Simulation summary

Task: estimate the r²SCAN result for a (110)-oriented surface of Ti₃Be₂ (space group #127).
Answer: surface energy 2.3 J/m²

Task: estimate the r²SCAN result for the (111) surface of MgWRu2 (space group Fm-3m).
Answer: surface energy 3.0 J/m²

Task: estimate the r²SCAN result for a (001)-oriented surface of YTi₄N₅ (space group #71).
Answer: surface energy 1.4 J/m²

Q: What does r²SCAN give for a (010)-oriented surface of Sc₇V₈MoO₃₂ (space group #5)?
A: The surface energy is 0.5 J/m².

Task: estimate the r²SCAN result for the (-111) surface of La27RuIr17 (space group P1).
Answer: surface energy 0.8 J/m²

Q: What does r2SCAN+rVV10 give for a (102)-oriented surface of As₃TeSe₆ (space group #11) (remark: perhaps lowered by a distortion)?
A: The surface energy is 0.3 J/m².

Q: What does r²SCAN give for a (331)-oriented surface of half-Heusler LiZnN (remark: may be polar)?
A: The surface energy is 1.2 J/m².

Q: What does r²SCAN give for a (001)-oriented surface of Co₇Ge₈NbTe₈ (space group #1) (no spin) (remark: may be polar)?
A: The surface energy is 0.7 J/m².

Q: What does r²SCAN give for a (101̄3)-oriented surface of Ti₂Mn₃Ge (space group #194)?
A: The surface energy is 1.9 J/m².

Q: What does r2SCAN+rVV10 give for the (11-20) surface of Hf2TaMn3 (space group P63/mmc)?
A: The surface energy is 2.6 J/m².

Task: estimate the r²SCAN result for the (001) surface of L10 NiCu (space group P4/mmm).
Answer: surface energy 2.1 J/m²

Task: estimate the r²SCAN result for a (311)-oriented surface of NbZn (space group #227).
Answer: surface energy 1.9 J/m²

Q: What does r²SCAN give for the (017) surface of CuSi (space group Immm) (remark: perhaps lowered by a distortion)?
A: The surface energy is 1.0 J/m².

Q: What does r²SCAN give for a (101)-oriented surface of Cd₄Zn₁₁CrSe₁₆ (space group #23)?
A: The surface energy is 0.4 J/m².

Task: estimate the r²SCAN result for the (11-20) surface of Ba3NiNb2O9 (space group P-3m1).
Answer: surface energy 1.1 J/m²

Task: estimate the r²SCAN result for a (111)-oriented surface of D03 Cu₃Al.
Answer: surface energy 1.8 J/m²

Q: What does r2SCAN+rVV10 give for the (11-2) surface of MnAsSe3 (space group C2/m) (remark: may be polar)?
A: The surface energy is 0.3 J/m².

Task: estimate the r²SCAN result for a (010)-oriented surface of Ba₂SrO₃ (space group #71).
Answer: surface energy 0.5 J/m²

Q: What does r²SCAN give for a (010)-oriented surface of BiCuPtS₂ (space group #36)?
A: The surface energy is 0.4 J/m².

Task: estimate the r²SCAN result for a (100)-oriented surface of La₂O(CN₂)₂ (space group #15).
Answer: surface energy 0.5 J/m²

Q: What does r²SCAN give for a (211)-oriented surface of UNi₄Cu (space group #216)?
A: The surface energy is 2.2 J/m².

Q: What does r2SCAN+rVV10 give for the (001) surface of HgCdSbBr (space group Pmma)?
A: The surface energy is 0.2 J/m².

Task: estimate the r²SCAN result for a (130)-oriented surface of ZnTiNb₂O₈ (space group #15).
Answer: surface energy 0.9 J/m²

Task: estimate the r²SCAN result for a (11̄0)-oriented surface of CdZn₁₅Ge₁₆As₈P₂₄ (space group #1).
Answer: surface energy 0.9 J/m²